{"formula": "bare RuAl(110)", "case": "surface Ru atom (bonded to 6 Al and 4 Ru, and to 3 C and Ru of the adsorbate; 0.4 Å above the adsorbate-free surface's top heavy atom) beside reacted (benzene)(1,3-cyclohexadiene)ruthenium (split into C12H13Ru (on Al and Ru) and H (on Ru)), coverage 1.00 per nm²", "xc": "r2SCAN+rVV10", "remark": "other products may be lower", "bond length from surface Ru to adsorbate Ru [angstrom]": 3.01}